Calculated properties

a-SiO₂ with a surface OH coverage of 4.1 per nm², reaction [C4H9O3P]H* + Ru(EtCp)(dmpd) → [C4H9O3P]Ru(EtCp)* + Hdmpd (Ru(EtCp)(dmpd) = (2,4-dimethylpentadienyl)(ethylcyclopentadienyl)ruthenium) at a full inhibitor layer of butylphosphonic acid (bound by BuPO3H2 + OH* → PC4H10O3* + H2O; 3.4 per nm²), less one molecule per cell,, 1.45 nm² supercell by r2SCAN+rVV10 (remark: not checked against measurements; from a constrained structure, not a true saddle; one patch of a glass that a learned potential made; the slab has a lower form) → transition-state energy (relative to the separated reactants) 0.04 eV, activation barrier (from the adsorbed state) 0.95 eV